First-principles data

According to DFT (LDA), ordered Sc0.25In0.25Al0.5N (R3m, No. 160) has a mean atomic volume of 9.9 Å³ per atom. According to DFT (r2SCAN), Sr2MnI6 (P-31m, No. 162) has a calculated bandgap of 2.95 eV. According to r2SCAN+SOC, Ru2Pt3 (R-3m, No. 166) ((0001)-plane biaxial strain: +2.4%) has a density of states within about 0.2 eV of the Fermi energy of 1.109 states/eV per atom, an E(ε) − E(0) of 28.28 meV atom⁻¹ and an average in-plane normal stress (+ tensile, − compressive) of 12.05 GPa. At the r2SCAN-L level, LaSc3S4 (Pm-3m, No. 221) shows a formation energy from the elements of -1.96 eV/atom. According to GW (G0W0 from HSE06), Rb2ZnH4 (I4/mmm, No. 139) has a calculated Eg (direct) of 4.203 eV. At the DFT (r2SCAN) level, ZrCo2In (Immm, No. 71) shows a mean atomic volume of 15.3 Å³ per atom. At the PET-MAD-S 1.6 (machine-learned potential) level, ordered ZrPtGe0.5Sn0.5 (R3m, No. 160) shows a B0 of 134 GPa. At the AM05 level, HfGe (Pnma, No. 62) shows a mean atomic volume of 17.8 Å³ per atom.